First-principles data

a-SiO2 (4.1 OH/nm²), band of the rock of CH3 bonded to C (mixed with the C-C stretch of CH3 bonded to C; the 2nd highest in wavenumber of 3 such; one mode per cell) at the reacting site after the step O-H* + SiMe3(OEt) → O-SiMe2(OEt)* + CH4, lateral cell size 1.5 nm² by rev-vdW-DF2 (remark: such values missed their lab check in r2SCAN+rVV10; one small patch, and a learned potential made the glass; the product may have lower forms) -> harmonic normal-mode frequency 1082 1/cm